Relaxed structures from a DFT study of Si on Hf's site next to Ta on Hf's site in HfO2 (Pca21)

They can include metastable forms, forms that only their symmetry keeps from distorting, and reference structures, such as a clean host or a free molecule. Many lattices were held, and may come from another functional. Learned potentials proposed many of the starting structures, and made any amorphous part.

A supercell with the defect (30 Hf, 64 O, 1 Si and 1 Ta atoms, charge -1), relaxed in r2SCAN:
96
Lattice="10.4922 0 0 0 5.0301 10.1176 5.2461 -10.0602 0" pbc="T T T"
Hf 8.046 -6.198 0.006
Hf 13.303 -6.22 0.016
Hf 5.411 -3.848 0.024
Hf 2.818 -1.178 0.002
Hf 8.022 -1.187 0.006
O 6.629 -0.157 1.232
O 4.029 0.217 1.238
O 6.663 -5.212 1.262
O 11.905 -5.211 1.263
O 4.04 -4.862 1.286
O 9.277 -4.827 1.251
O 1.395 -0.217 1.263
O 9.259 0.196 1.289
O 5.933 -7.893 1.809
O 11.197 -7.875 1.82
O 13.814 -7.213 1.844
O 11.191 -2.863 1.831
O 3.381 -2.206 1.756
O 8.576 -2.181 1.8
O 8.578 -7.174 1.861
O 5.958 -2.854 1.852
Hf 5.08 -6.205 2.54
Hf 10.343 -6.177 2.519
Hf 7.698 -3.851 2.54
Hf 12.959 -3.839 2.528
Hf 10.317 -1.159 2.532
Hf 2.44 1.152 2.521
Hf 5.071 -1.119 2.625
Hf 7.663 1.133 2.552
O 6.822 -0.58 3.65
O 3.6 -0.056 3.638
O 6.478 -5.204 3.798
O 11.748 -5.209 3.783
O 3.858 -4.809 3.808
O 9.106 -4.809 3.781
O 1.123 -0.149 3.798
O 9.099 0.23 3.854
O 12.397 -2.849 4.33
O 12.417 -7.878 4.369
O 15.057 -7.167 4.354
O 4.596 -2.173 4.399
O 9.761 -2.131 4.376
O 1.968 2.164 4.361
O 9.921 -7.042 4.463
O 7.264 -2.921 4.513
Ta 8.039 -1.161 5.045
Si 5.58 1.641 5.012
Hf 8.057 -6.194 5.072
Hf 13.318 -6.164 5.065
Hf 5.431 -3.858 5.103
Hf 10.673 -3.859 5.054
Hf 2.783 -1.153 5.098
Hf 10.661 1.183 5.068
O 6.661 -5.253 6.338
O 11.904 -5.216 6.308
O 14.537 -4.871 6.339
O 9.281 -4.829 6.323
O 6.753 -0.335 6.303
O 11.825 -0.219 6.321
O 9.249 0.159 6.297
O 3.883 0.128 6.398
O 5.969 2.181 6.7
O 5.931 -2.902 6.94
O 11.194 -2.88 6.882
O 3.348 -2.246 6.879
O 8.59 -2.192 6.859
O 0.701 2.142 6.898
O 8.584 2.836 6.869
O 3.315 2.878 6.897
Hf 5.051 -1.138 7.538
Hf 7.677 1.13 7.541
Hf 10.314 -6.213 7.562
Hf 15.577 -6.228 7.609
Hf 7.692 -3.86 7.588
Hf 12.945 -3.875 7.605
Hf 10.317 -1.182 7.583
Hf 2.471 1.133 7.572
O 11.7 -5.239 8.839
O 9.097 -4.84 8.837
O 6.448 -0.177 8.834
O 9.082 0.196 8.828
O 6.465 -5.226 8.862
O 14.327 -4.854 8.872
O 11.723 -0.209 8.851
O 3.852 0.202 8.899
O 7.185 -2.875 9.435
O 12.418 -2.874 9.409
O 4.548 -2.165 9.404
O 9.792 -2.153 9.416
O 1.926 2.162 9.424
O 7.147 2.171 9.353
O 4.559 2.855 9.359
O 9.787 2.862 9.42
Hf 5.411 -3.855 10.116
Hf 10.659 -3.868 10.107
Hf 10.682 1.173 10.109

A supercell with the defect (30 Hf, 64 O, 1 Si and 1 Ta atoms, charge -1), relaxed in HSE06:
96
Lattice="10.4922 0 0 0 5.0301 10.1176 5.2461 -10.0602 0" pbc="T T T"
Hf 5.412 -8.882 0.004
Hf 8.048 -6.204 0.016
Hf 13.303 -6.224 0.025
Hf 5.409 -3.846 0.03
Hf 2.817 -1.184 0.007
Hf 8.022 -1.193 0.011
O 6.645 -0.144 1.23
O 4.042 0.203 1.241
O 6.677 -5.201 1.265
O 11.918 -5.202 1.267
O 4.054 -4.873 1.292
O 9.291 -4.838 1.254
O 1.407 -0.207 1.264
O 9.274 0.185 1.293
O 3.385 -2.219 1.745
O 5.945 -7.881 1.795
O 11.204 -7.867 1.813
O 13.826 -7.225 1.829
O 11.198 -2.854 1.819
O 5.966 -2.845 1.841
O 8.582 -2.189 1.794
O 8.589 -7.185 1.851
Hf 5.081 -6.209 2.548
Hf 10.345 -6.178 2.527
Hf 7.697 -3.847 2.547
Hf 12.958 -3.837 2.538
Hf 10.321 -1.164 2.537
Hf 2.441 1.152 2.529
Hf 5.068 -1.13 2.629
Hf 7.667 1.137 2.553
O 3.59 -0.072 3.637
O 6.812 -0.571 3.654
O 6.465 -5.193 3.801
O 11.732 -5.19 3.786
O 3.842 -4.823 3.814
O 9.092 -4.813 3.784
O 1.111 -0.132 3.792
O 9.085 0.221 3.859
O 7.208 -7.886 4.349
O 12.408 -7.858 4.347
O 15.05 -7.179 4.342
O 12.383 -2.834 4.317
O 4.587 -2.19 4.382
O 9.75 -2.132 4.368
O 9.917 -7.034 4.455
O 7.257 -2.908 4.503
Ta 8.031 -1.158 5.042
Si 5.574 1.645 5.008
Hf 8.06 -6.198 5.08
Hf 13.316 -6.17 5.076
Hf 5.431 -3.858 5.113
Hf 10.67 -3.851 5.062
Hf 2.788 -1.159 5.107
Hf 10.657 1.184 5.073
O 6.677 -5.242 6.341
O 11.917 -5.201 6.31
O 14.553 -4.888 6.343
O 9.294 -4.841 6.327
O 6.772 -0.341 6.317
O 11.829 -0.212 6.319
O 9.254 0.149 6.296
O 3.88 0.106 6.418
O 5.982 2.197 6.694
O 8.597 -2.202 6.839
O 5.937 -2.897 6.931
O 11.201 -2.869 6.873
O 3.358 -2.268 6.861
O 0.711 2.151 6.885
O 8.594 2.823 6.858
O 3.323 2.866 6.887
Hf 7.675 1.13 7.547
Hf 10.313 -6.219 7.568
Hf 15.58 -6.235 7.616
Hf 7.694 -3.854 7.594
Hf 12.944 -3.873 7.614
Hf 10.312 -1.186 7.585
Hf 5.05 -1.147 7.55
Hf 2.471 1.131 7.577
O 11.687 -5.229 8.841
O 9.083 -4.851 8.841
O 6.432 -0.164 8.837
O 9.067 0.181 8.83
O 6.452 -5.215 8.863
O 14.315 -4.867 8.875
O 11.709 -0.199 8.852
O 3.838 0.191 8.91
O 7.14 2.18 9.346
O 7.176 -2.863 9.422
O 12.41 -2.864 9.399
O 4.538 -2.178 9.392
O 9.783 -2.166 9.402
O 1.916 2.172 9.412
O 4.551 2.844 9.351
O 9.78 2.85 9.41
Hf 10.658 -3.867 10.114
Hf 10.684 1.176 10.115

A supercell with the defect (30 Hf, 64 O, 1 Si and 1 Ta atoms, charge -1), relaxed in PBEsol:
96
Lattice="10.4922 0 0 0 5.0301 10.1176 5.2461 -10.0602 0" pbc="T T T"
Hf 8.048 -6.197 0.005
Hf 13.306 -6.218 0.013
Hf 5.415 -3.848 0.021
Hf 8.027 -1.185 0.005
O 6.628 -0.162 1.236
O 4.027 0.216 1.24
O 6.661 -5.215 1.268
O 11.903 -5.216 1.269
O 4.038 -4.857 1.287
O 9.275 -4.826 1.26
O 1.394 -0.219 1.268
O 9.259 0.197 1.293
O 5.932 -7.895 1.807
O 11.195 -7.885 1.825
O 13.816 -7.211 1.84
O 11.19 -2.867 1.829
O 3.377 -2.201 1.759
O 8.576 -2.178 1.801
O 8.578 -7.175 1.855
O 5.957 -2.857 1.85
Hf 5.079 -6.203 2.538
Hf 10.34 -6.183 2.523
Hf 7.697 -3.853 2.539
Hf 12.956 -3.842 2.526
Hf 10.317 -1.161 2.532
Hf 2.441 1.15 2.517
Hf 5.07 -1.12 2.613
Hf 7.665 1.133 2.55
O 6.805 -0.558 3.661
O 3.624 -0.03 3.65
O 6.479 -5.204 3.803
O 11.747 -5.215 3.79
O 3.857 -4.811 3.81
O 9.106 -4.81 3.788
O 1.137 -0.157 3.804
O 9.105 0.227 3.856
O 12.398 -2.852 4.329
O 15.057 -7.167 4.351
O 4.59 -2.171 4.39
O 9.762 -2.13 4.376
O 1.963 2.164 4.355
O 7.174 2.169 4.37
O 9.914 -7.056 4.459
O 7.259 -2.913 4.504
Ta 8.042 -1.155 5.044
Si 5.571 1.605 5.037
Hf 8.059 -6.195 5.071
Hf 13.314 -6.17 5.062
Hf 5.431 -3.857 5.099
Hf 10.675 -3.86 5.053
Hf 2.787 -1.15 5.089
Hf 10.666 1.185 5.065
O 6.659 -5.251 6.343
O 11.902 -5.218 6.314
O 14.535 -4.867 6.342
O 9.279 -4.824 6.328
O 6.744 -0.313 6.296
O 11.828 -0.218 6.325
O 9.25 0.163 6.301
O 3.892 0.14 6.39
O 5.975 2.185 6.726
O 5.934 -2.896 6.933
O 11.195 -2.881 6.882
O 3.349 -2.239 6.875
O 8.587 -2.185 6.854
O 0.704 2.143 6.894
O 8.588 2.84 6.868
O 3.317 2.88 6.896
Hf 5.051 -1.134 7.536
Hf 7.68 1.134 7.544
Hf 10.312 -6.207 7.563
Hf 15.577 -6.224 7.606
Hf 7.691 -3.858 7.586
Hf 12.946 -3.874 7.601
Hf 10.317 -1.181 7.581
Hf 2.47 1.133 7.571
O 11.705 -5.24 8.844
O 9.099 -4.836 8.842
O 6.454 -0.181 8.838
O 9.088 0.198 8.835
O 6.468 -5.227 8.867
O 14.331 -4.851 8.875
O 11.727 -0.212 8.856
O 3.858 0.204 8.898
O 7.185 -2.876 9.433
O 12.419 -2.876 9.409
O 4.548 -2.163 9.399
O 9.792 -2.152 9.412
O 1.927 2.158 9.423
O 7.153 2.166 9.361
O 4.56 2.859 9.364
O 9.79 2.864 9.418
Hf 5.413 -3.854 10.114
Hf 10.661 -3.869 10.104
Hf 10.683 1.17 10.109
Hf 2.818 3.852 10.116

A supercell with the defect (30 Hf, 64 O, 1 Si and 1 Ta atoms, charge -1), relaxed in RPBE:
96
Lattice="10.4922 0 0 0 5.0301 10.1176 5.2461 -10.0602 0" pbc="T T T"
Hf 13.306 -6.214 0.004
Hf 5.418 -3.849 0.015
O 6.61 -0.179 1.232
O 4.011 0.234 1.231
O 6.647 -5.228 1.257
O 11.888 -5.23 1.26
O 4.023 -4.843 1.274
O 9.26 -4.814 1.252
O 1.38 -0.233 1.26
O 9.242 0.213 1.282
O 5.915 -7.912 1.83
O 11.178 -7.902 1.841
O 3.367 -2.182 1.78
O 8.567 -2.169 1.811
O 8.559 -7.156 1.877
O 13.796 -7.192 1.866
O 5.944 -2.871 1.872
O 11.176 -2.882 1.853
Hf 5.078 -6.2 2.53
Hf 10.338 -6.188 2.519
Hf 7.699 -3.855 2.532
Hf 12.957 -3.841 2.518
Hf 10.314 -1.156 2.524
Hf 2.443 1.151 2.511
Hf 5.073 -1.11 2.612
Hf 7.658 1.134 2.552
O 6.82 -0.577 3.652
O 3.648 0.004 3.655
O 6.494 -5.219 3.793
O 11.76 -5.232 3.782
O 3.873 -4.796 3.799
O 9.123 -4.806 3.78
O 1.154 -0.176 3.798
O 9.119 0.239 3.844
O 15.073 -7.15 4.373
O 12.419 -2.868 4.352
O 4.606 -2.149 4.415
O 9.778 -2.119 4.394
O 1.974 2.147 4.378
O 7.188 2.146 4.4
O 9.918 -7.073 4.475
O 7.278 -2.932 4.528
Hf 10.679 -3.862 5.046
Ta 8.045 -1.157 5.046
Si 5.569 1.577 5.031
Hf 8.06 -6.198 5.063
Hf 13.312 -6.169 5.052
Hf 5.431 -3.858 5.089
Hf 2.792 -1.138 5.078
Hf 10.67 1.184 5.059
O 6.642 -5.265 6.331
O 11.889 -5.232 6.306
O 9.267 -4.812 6.318
O 14.518 -4.844 6.331
O 6.723 -0.316 6.274
O 11.824 -0.228 6.319
O 9.24 0.177 6.294
O 3.904 0.176 6.359
O 5.948 2.154 6.737
O 11.18 -2.897 6.903
O 3.327 -2.201 6.905
O 8.574 -2.167 6.885
O 0.685 2.127 6.917
O 3.297 2.902 6.92
O 8.567 2.862 6.889
O 5.917 -2.909 6.954
Hf 5.054 -1.122 7.519
Hf 7.679 1.135 7.533
Hf 10.317 -6.208 7.553
Hf 15.576 -6.219 7.598
Hf 7.69 -3.862 7.578
Hf 12.948 -3.871 7.592
Hf 10.321 -1.177 7.58
Hf 2.474 1.137 7.564
O 11.722 -5.253 8.834
O 9.116 -4.822 8.83
O 6.472 -0.196 8.826
O 11.745 -0.224 8.849
O 9.103 0.216 8.826
O 6.483 -5.241 8.857
O 14.346 -4.835 8.864
O 3.875 0.218 8.879
O 12.436 -2.892 9.43
O 4.567 -2.143 9.422
O 9.811 -2.132 9.438
O 1.944 2.141 9.446
O 7.166 2.153 9.375
O 4.575 2.874 9.379
O 9.806 2.883 9.437
O 7.203 -2.894 9.454
Hf 5.413 -3.854 10.108
Hf 10.662 -3.871 10.095
Hf 8.047 -1.163 10.113
Hf 10.681 1.168 10.104
Hf 2.819 3.856 10.109
Hf 8.028 3.85 10.115
